Simulation summary

When the (100) surface of Ni<sub>2</sub>CuIn (space group I4/mmm) (5.8 Å thick film) is calculated with r2SCAN meta-GGA, the calculated electronic band gap is 0.00 eV.

We ran r2SCAN meta-GGA on a substitutional Te impurity at the S site (site 1 of 3) in Cd<sub>2</sub>Zn<sub>4</sub>S<sub>3</sub>Se<sub>3</sub> (space group P3m1) (site fraction 1/12) and found that its calculated maximum bandgap in the neighbourhood of the Fermi energy is 1.230 eV and its calculated ε(lowest unoccupied) − ε(highest occupied) is 1.230 eV.